We ran DFT-r2SCAN on Os2ZrBa3O9 in P63/mmc, No. 194 and found that its average Ba Bader charge is 1.60 e, its average Zr Bader charge is 2.57 e, its average Os Bader charge is 1.90 e and its average O Bader charge is -1.24 e.

We ran DFT-HSE06 on Mn4Ag3SrO12 in Im-3, No. 204 and found that its theoretical band-gap energy is 0.00 eV.

When Al16Os7Sc6 in Fm-3m, No. 225 is calculated with DFT-r2SCAN, the 3d orbital population per Sc atom (occupied states) is 1.9, the centroid of the occupied Sc 3d PDOS (EF = 0) is -1.85 eV, the 5d orbital population per Os atom (occupied states) is 7.4, the centroid of the occupied Os 5d PDOS (EF = 0) is -2.51 eV, the 3p orbital population per Al atom (occupied states) is 2.2 and the centroid of the occupied Al 3p PDOS (EF = 0) is -3.64 eV.

When In4NiSc5 in P4/mmm, No. 123 is calculated with DFT-r2SCAN, the ρλ along the worst axis is 21.8 ×10⁻¹⁶ Ω m² and the degree of spin polarization of the current is -7 %.

When CuK3Cl5 in I422, No. 97 is calculated with r2SCAN+U+rVV10, the EFG Vzz (Cu) is -18.3 ×10²¹ V/m², the Cu-site field-gradient asymmetry parameter is 0.05, the Cu quadrupolar coupling constant CQ (absolute value) is 97.1 MHz and the highest Cu NQR frequency is 48.6 MHz.

When Sn3Pt2Sc3 in P-62m, No. 189 is calculated with DFT-r2SCAN, the interband imaginary permittivity ε″ at 3 eV is 15 and the interband imaginary permittivity ε″ at 5 eV is 9.2.

We ran r2SCAN+rVV10 on C14H15IO4S in P-1 and found that its average atomic basin volume of carbon from Bader analysis is 9.5 Å^3, its average atomic basin volume of hydrogen from Bader analysis is 6.4 Å^3, its average atomic basin volume of oxygen from Bader analysis is 16.6 Å^3, its average atomic basin volume of sulfur from Bader analysis is 16.1 Å^3 and its average atomic basin volume of iodine from Bader analysis is 45.0 Å^3.

When SnInAsSe in P3m1, No. 156 is calculated with r2SCAN+rVV10, the nearest-neighbour bond length d(Sn–As) is 2.64 angstrom and the nearest-neighbour bond length d(In–Se) is 2.65 angstrom.

When CuTaSi2 in P4/nmm, No. 129 is calculated with DFT-r2SCAN, the volume-normalized absorption cross section of a small nanosphere in water (400–700 nm) is 8.9 μm²/μm³ and the volume-normalized absorption cross section of a small nanosphere in water (700–1350 nm) is 3.1 μm²/μm³.

When InIrGe in Pnma, No. 62 is calculated with DFT-r2SCAN, the electronic density of states N(EF) with SO coupling is 0.41 per eV per atom.

We ran r2SCAN+rVV10 on C5H10N2O8Zn in P-1, No. 2 and found that its average atomic basin volume of nitrogen from Bader analysis is 12.7 Å^3, its average atomic basin volume of hydrogen from Bader analysis is 2.2 Å^3, its average atomic basin volume of zinc from Bader analysis is 8.9 Å^3, its average atomic basin volume of carbon from Bader analysis is 8.1 Å^3 and its average atomic basin volume of oxygen from Bader analysis is 17.2 Å^3.

We ran r2SCAN shifted to the HSE06 gap on EuCm(PO4)2 in I-4m2 and found that its real part of the refractive index at 589 nm with the electric field perpendicular to c is 1.83 and its refractive index at 589 nm for light polarized along c is 1.92.